Calculated properties

When ZnBeO2 (I-42d) is calculated with G0W0 from r²SCAN, the computed Eg,dir − Eg (G0W0, no excitonic effects) is 0.00 eV.

We ran r2SCAN on InRuO4 (P21/c) and found that its net magnetic moment μ is 0.00 μB per atom.

We ran r2SCAN on Hf4Rh5Ir (C2/m) and found that its mass density is 14.40 g/cm³, its signed distance to the hull of all other phases (positive above) is 12 meV atom⁻¹, its E_coh is 6.93 eV per atom and its total density of states (TDOS) at EF is 0.36 per eV per atom.

When the point defect V_O^0 in Ca2Zr3O8 (C2/m) is calculated with r²SCAN with the RPA's correction, the O vacancy formation energy with RPA correction is 7.09 eV.

We ran r2SCAN on a (113) slab of Pt2Cu13 (P-1) and found that its work function Φ is 4.93 eV.

We ran r2SCAN on Zr6TlAl (P4/mmm) and found that its mass density is 7.46 g/cm³, its signed distance to the hull of all other phases (positive above) is 6 meV atom⁻¹, its E_coh is 5.21 eV per atom and its total density of states (TDOS) at EF is 0.71 per eV per atom.

When Zr31VN32 (Pm-3m) is calculated with r2SCAN, the net magnetic moment μ is 0.00 μB per atom.

We ran r2SCAN on Ir2GaGe2 (P-3m1) and found that its mass density is 12.44 g/cm³, its signed distance to the hull of all other phases (positive above) is 152 meV atom⁻¹, its E_coh is 5.20 eV per atom and its total density of states (TDOS) at EF is 0.30 per eV per atom.

We ran r²SCAN+U+rVV10 on MnRh2O4 (Fd-3m) and found that its E_f is -1.30 eV per atom.

We ran band alignment (HSE06, as a correction to r²SCAN) on the (0001) surface of La4Ti3O12 (R-3) and found that its CBO with respect to cubic SiC (HSE06) is 2.86 eV, its Ev(cubic SiC) − Ev at the HSE06 level is -0.44 eV and its HSE06 limiting barrier height for carriers from cubic SiC at the most stable facet is -0.44 eV.

We ran r2SCAN on the (001) surface of Y2RhSi (Amm2) and found that its surface formation energy is 0.97 J/m^2.

We ran r²SCAN+rVV10 on a (201) slab of AgSbTe (C2/m) and found that its surface formation energy is 0.40 J/m^2.

When a (100) slab of TlHP2O7 (P2_1/c) is calculated with r²SCAN+rVV10 (remark: perhaps lowered by a distortion), the surface formation energy is 0.70 J/m^2.

We ran HSE06 on Ag3Sn2Ge3P6 (I-43m) and found that its computed min. direct gap is 0.53 eV.

When Ti3CBi (Cmcm) is calculated with r2SCAN, the atomic volume is 16.2 Å^3/atom.

When RbCrF4 (C2/c) is calculated with r²SCAN+U, the modulus of rigidity is 25 GPa and the Young's modulus of elasticity is 63 GPa.

When ZrCoIn (P-62m) is calculated with r²SCAN+rVV10, the bulk modulus B is 129 GPa.

When a (001) slab of HfFeAl (Cmcm) is calculated with r2SCAN, the surface formation energy is 2.08 J/m^2.

When CaRh2Si (P6_3/mmc) is calculated with r2SCAN, the bulk modulus B is 134 GPa.

We ran HSE06 on NaNb3O8 (Pmmn) and found that its net magnetic moment μ is 0.00 μB per atom.

When the point defect Bi_Se in ordered AgInSe1.5S0.5 (C2) is calculated with r²SCAN+rVV10, against HSE06's band edges, the depth of the donor charge transition level from the CBM is 0.77 eV, the defect acceptor level above the valence band edge is 1.12 eV and the deepest defect transition level, from the nearer of the VBM and CBM is 0.40 eV.

We ran r2SCAN on Hf3Co8Ga (R3m) and found that its E_f is -0.26 eV per atom.

We ran derived from HSE06, and from the study of doping limits (r²SCAN, against HSE06's band edges) on Cu2GeO3 (Cc) and found that its energy difference between the n-type and p-type doping limits is 1.17 eV.

When CaB2C6 (Fmm2) is calculated with r²SCAN+rVV10, the mass density is 2.18 g/cm³, the signed distance to the hull of all other phases (positive above) is 47 meV atom⁻¹ and the E_coh is 6.99 eV per atom.

When Rb2ZnSnSe4 (I-42m) is calculated with the study of doping limits (r²SCAN, against HSE06's band edges), the E_CBM − E_pin for n-type doping is 1.05 eV.

We ran r²SCAN+rVV10 on SrHgSb (C2/m) and found that its E_f is -0.78 eV per atom.

We ran r²SCAN+U on NiFeV4O12 (C2) and found that its atomic volume is 13.4 Å^3/atom.

We ran r²SCAN+rVV10, against HSE06's band edges on the point defect Si_Te in ordered Mg0.75Zn0.25Te (P-43m) and found that its depth of the donor charge transition level from the CBM is 2.15 eV, its defect acceptor level above the valence band edge is 1.43 eV and its deepest defect transition level, from the nearer of the VBM and CBM is 1.39 eV.

We ran PBEsol on Zr4BN (Imma) (face: (1 0 1)) and found that its surface energy of the most stable (101) termination is 1.89 J/m^2 and its WF of the (101) termination with the lowest surface energy is 4.27 eV.

We ran r²SCAN+rVV10 on Tl3Co(NO2)6 (Fm-3) and found that its atomic volume is 13.3 Å^3/atom.

When Lu2W3O12 (Pbcn) is calculated with r2SCAN, the atomic volume is 20.2 Å^3/atom.

When Sr2MnTiO6 (Fm-3m) is calculated with r²SCAN+U, the E_f is -3.01 eV per atom.